Simulation summary

RhIr2Mg3 (P4/mmm, No. 123) (on the lattice of RhNi2Mg3) was studied in r2SCAN, where its lowest zone-center optical phonon frequency (negative if imaginary) equals 98.60 cm-1.
L21 MnIr2Ga was studied in r2SCAN, where its lowest zone-center optical phonon frequency (negative if imaginary) equals 145.2 cm-1.
Within SevenNet-l3i5 (machine-learned potential), Ca2Sc2Si2O (I4/mmm, No. 139) is found to have a lowest zone-center optical phonon frequency (negative if imaginary) of 126.3 cm-1.
Ti5MoN6 (P-62m) was studied in PBEsol, where its lowest zone-center optical phonon frequency (negative if imaginary) equals 225.1 cm-1.
Within GFN1-xTB (tight binding), open-framework Si (Si24) (Cmcm) (+0.5% biaxial strain in the (010) plane) is found to have a lowest zone-center optical phonon frequency (negative if imaginary) of 47.94 cm-1.
Within r2SCAN, SrMgAu2Si2 (P-3m1, No. 164) is found to have a lowest zone-center optical phonon frequency (negative if imaginary) of 57.74 cm-1.
Within r2SCAN, magnesium metasilicate (R3c, No. 161) is found to have a lowest zone-center optical phonon frequency (negative if imaginary) of 282.7 cm-1, an average lattice thermal conductivity at 300 K of 20.30 W/mK, an in-plane (⊥ c) lattice thermal conductivity at 300 K of 20.46 W/mK, a c-axis phonon thermal conductivity κ_ph at T = 300 K of 19.98 W/mK and an average lattice thermal conductivity of the isotopically pure crystal at 300 K of 20.62 W/mK. In experiments on MgSiO3 (enstatite, Pbca), the thermal conductivity is 4.47 W/(m K) (293 K) and the thermal conductivity is 4.34 W/(m K) (293 K).
Within MACE-MPA-0 (machine-learned potential), TaZrCrRu (P4mm, No. 99) (on the lattice of TaNbCrRu) is found to have a lowest zone-center optical phonon frequency (negative if imaginary) of 96.17 cm-1.
SnGeSi3 (R3m) was studied in r2SCAN, where its lowest zone-center optical phonon frequency (negative if imaginary) equals 51.82 cm-1.
Zn2SnSiO6 (R3, No. 146) (+3.6% biaxial strain in the (11-20) plane) was studied in r2SCAN, where its lowest zone-center optical phonon frequency (negative if imaginary) equals 81.93 cm-1, its average high-frequency dielectric constant equals 4.179 and its static refractive index n(0) averaged over directions equals 2.044.
Within PET-MAD-S 1.6 (machine-learned potential), Ru2Rh4In5Ga (I4mm) (+2% uniaxial strain along [110]) is found to have a lowest zone-center optical phonon frequency (negative if imaginary) of 62.24 cm-1.
K2NiF4-type dicalcium silicate (-1% biaxial strain in the (100) plane) was studied in BEEF-vdW, where its lowest zone-center optical phonon frequency (negative if imaginary) equals 189.9 cm-1.
Within PET-MAD-S 1.6 (machine-learned potential), Au2Al (Cmc21, No. 36) is found to have a lowest zone-center optical phonon frequency (negative if imaginary) of 37.86 cm-1.
Rb2VMnF6 (Fm-3m, No. 225) was studied in r2SCAN, where its lowest zone-center optical phonon frequency (negative if imaginary) equals 96.48 cm-1.
Y2InN (R-3m, No. 166) was studied in PBEsol, where its lowest zone-center optical phonon frequency (negative if imaginary) equals 83.02 cm-1, its phonon-limited basal-plane resistivity at 300 K equals 26.66 micro-ohm cm, its phonon-induced electrical resistivity in the c direction at 300 K equals 82.51 micro-ohm cm, its total EPC strength λ equals 0.448 and its electron mean free path at 300 K equals 4.555 nm.
MgCu2SiS4 (I-42m) was studied in PET-OMat-S (machine-learned potential), where its lowest zone-center optical phonon frequency (negative if imaginary) equals 78.97 cm-1.
Ca2H2BrI (P4mm) (on the lattice of Sr2H2BrI) was studied in r2SCAN+D3(BJ), where its lowest zone-center optical phonon frequency (negative if imaginary) equals 57.78 cm-1, its average high-frequency dielectric constant equals 3.873, its static refractive index n(0) averaged over directions equals 1.968 and its birefringence (n_e − n_o) equals -0.029.
Ti2RuNiAl2 (P-6m2) was studied in PET-OMat-S (machine-learned potential), where its lowest zone-center optical phonon frequency (negative if imaginary) equals -89.47 cm-1.
sulfur mononitride (P21/c, No. 14) was studied in HSE06+D3 (remark: doubtful: a label or description may not fit the structure that was computed), where its lowest zone-center optical phonon frequency (negative if imaginary) equals 62.22 cm-1.
Within r2SCAN, HfZrTi2Ni4Ge4 (Pm, No. 6) (+3.38% shear strain between [010] and [001]) is found to have a lowest zone-center optical phonon frequency (negative if imaginary) of 112.5 cm-1.
Within r2SCAN, Al3PAsSb (Cm, No. 8) is found to have a lowest zone-center optical phonon frequency (negative if imaginary) of 55.16 cm-1.
YAl2B2N5 (Imm2, No. 44) was studied in PBEsol, where its lowest zone-center optical phonon frequency (negative if imaginary) equals 37.21 cm-1.
ZnPb2HgS4 (P-42m, No. 111) was studied in PET-OMat-S (machine-learned potential), where its lowest zone-center optical phonon frequency (negative if imaginary) equals 30.66 cm-1.
Within HSE06, AgCu2AuSn2 (I4mm, No. 107) is found to have a lowest zone-center optical phonon frequency (negative if imaginary) of 54.22 cm-1.
AgCd2InS4 (I-42m, No. 121) was studied in r2SCAN+D3(BJ)-ATM, where its lowest zone-center optical phonon frequency (negative if imaginary) equals 40.38 cm-1.
Mg2Cd3SeTe4 (R3m, No. 160) (+2.4% biaxial strain in the (10-10) plane, other dimensions held) was studied in PBEsol, where its lowest zone-center optical phonon frequency (negative if imaginary) equals 22.41 cm-1.
Within optB88-vdW, BaPb2I6 (R-3m, No. 166) is found to have a lowest zone-center optical phonon frequency (negative if imaginary) of 13.63 cm-1.
Cd3Hg2S5 (I-4m2) was studied in PET-OMat-S (machine-learned potential), where its lowest zone-center optical phonon frequency (negative if imaginary) equals 26.80 cm-1.
Within PET-OMAD-S (machine-learned potential), gallium niobate (Pnc2, No. 30) is found to have a lowest zone-center optical phonon frequency (negative if imaginary) of 113.4 cm-1, an average lattice thermal conductivity at 300 K of 4.662 W/mK and an average lattice thermal conductivity of the isotopically pure crystal at 300 K of 4.670 W/mK.
Within r2SCAN, InGaP2 (Cmmm, No. 65) (at 1.5 GPa) is found to have a lowest zone-center optical phonon frequency (negative if imaginary) of 15.80 cm-1, an average high-frequency dielectric constant of 8.865 and a static refractive index n(0) averaged over directions of 2.977.
Within r2SCAN, In4GaP2Sb3 (R3m, No. 160) (on the lattice of In4GaAs2Sb3) is found to have a lowest zone-center optical phonon frequency (negative if imaginary) of 29.44 cm-1.
In3AlAs4 (I-42m) was studied in PBEsol, where its lowest zone-center optical phonon frequency (negative if imaginary) equals 54.33 cm-1, its average lattice thermal conductivity at 300 K equals 13.64 W/mK, its in-plane (⊥ c) lattice thermal conductivity at 300 K equals 14.03 W/mK, its c-axis phonon thermal conductivity κ_ph at T = 300 K equals 12.85 W/mK and its average lattice thermal conductivity of the isotopically pure crystal at 300 K equals 13.65 W/mK.